Calculated properties

dried amorphous SiO2 substrate with exposed, strained silicon sites and 1.4 × 10¹⁴ free OH groups per cm², C atom (in C4H13N2Si; bonded to 3 H and N; one of 4 alike) of reacted SiH(NMe2)3 (split into C4H13N2Si (on O) and C2H6N (on Si)), 0.69 nm⁻² coverage; HSE06 ΔSCF on r2SCAN+rVV10 geometries (remark: not checked against measurements; one small patch, and a learned potential made the glass; the surface is metastable, as it has a lower form; other products may be lower); C 1s core-level shift (CLS) referenced to C with 3 H and one N as bonded neighbors in the free tris(dimethylamino)silane (3DMAS) molecule 0.15 eV